Compound; Case; Functional; Remark; Parent bulk phase energy with the monoclinic (P21/c) bulk set to zero [meV per cation]
free-standing ZrO2 slab (parent phase: tetragonal P42/nmc, orientation: (001), cation layers: 6); 1 adsorbed HF per face per 26 Å² surface unit cell, indices based on a 3.6 × 3.6 × 5.2 Å unit cell; PBEsol on r2SCAN+rVV10 geometries; not checked against measurements; 78.7
vacuum-separated HfO2 (111) slab containing 5 cation planes and constructed from the cubic structure (space group Fm-3m); in-plane lattice relaxed, with areas as cut, bare, held to its symmetry; r2SCAN+rVV10; not checked against measurements; 203.1